[DFT (r2SCAN)] Ca2Au3Sb in Fmmm, No. 69: (ρλ)_max (worst transport axis) = 163 ×10⁻¹⁶ Ω m²
[DFT (r2SCAN)] Zn2InAs2 in P-3m1, No. 164: (ρλ)_max (worst transport axis) = 23.8 ×10⁻¹⁶ Ω m²